Computed values

According to r²SCAN, a V$_{9}$Ir(100) slab (#12) (12.0 Å film) has a γ$_{surf}$ of 3.42 J m⁻².